Q: What does B3LYP-D4/C-PCM with 12 explicit outer waters give for aqueous [ZrF3(OH)(H2O)4] (dodecahedral, singlet)?
A: The average Zr–F bond length is 2.063 Å, the mean zirconium–oxygen distance for coordinated OH⁻ is 2.064 Å, the average Zr–OH₂ bond length is 2.372 Å, the count of donated hydrogen bonds to outer-sphere water is 7 and the total number of HBs accepted from the outer solvating waters is 8.

Q: What does B3LYP-D4/C-PCM with 12 explicit outer waters give for the aqueous [ZrF(OH)3(H2O)2] complex (S = 0 state in an octahedral environment)?
A: The average Zr–F bond length is 2.027 Å, the mean zirconium–oxygen distance for coordinated OH⁻ is 2.032 Å, the average Zr–OH₂ bond length is 2.319 Å, the count of donated hydrogen bonds to outer-sphere water is 6 and the total number of HBs accepted from the outer solvating waters is 6.

Task: estimate the B3LYP-D4/C-PCM with 12 explicit outer waters result for [ZrF2(OH)3(H2O)]⁻ in aqueous solution (S = 0 state in an octahedral environment).
Answer: average Zr–F bond length 2.056 Å, mean zirconium–oxygen distance for coordinated OH⁻ 2.058 Å, average Zr–OH₂ bond length 2.337 Å, count of donated hydrogen bonds to outer-sphere water 4 and total number of HBs accepted from the outer solvating waters 8

Task: estimate the B3LYP-D4/C-PCM with 12 explicit outer waters result for [ZrF3(H2O)5]⁺ in aqueous solution (CN = 8, square antiprismatic, total spin 0).
Answer: average Zr–F bond length 2.041 Å, average Zr–OH₂ bond length 2.304 Å, count of donated hydrogen bonds to outer-sphere water 10 and total number of HBs accepted from the outer solvating waters 3